When Al3As2Bi (P3m1, trigonal) (keeping the Al3As2Sb lattice) is calculated with GGA-PBEsol, the mean distance to the nearest neighbour is 2.479 Å and the mean distance from the Bi site to its 4 nearest neighbours is 2.638 Å. When Ga4BAs5 (R3m, rhombohedral) (uniaxial [11-20] strain of +1%, laterally clamped) is calculated with r²SCAN, the mean distance to the nearest neighbour is 2.337 Å, the shortest distance from Ga to its first shell of neighbours is 2.414 Å and the longest distance from Ga to its first shell of neighbours is 2.455 Å. We ran r²SCAN on Ag2HgSnS3Se (Cm) (+2% uniaxial strain along [010], other dimensions held) and found that its mean distance to the nearest neighbour is 2.501 Å, its shortest distance from Sn to its first shell of neighbours is 2.432 Å and its longest distance from Sn to its first shell of neighbours is 2.559 Å. We ran r²SCAN on LaScAs (P4/nmm, tetragonal) (keeping the SrScAs lattice) and found that its mean distance to the nearest neighbour is 2.975 Å and its mean distance from the La site to its 4 nearest neighbours is 3.229 Å.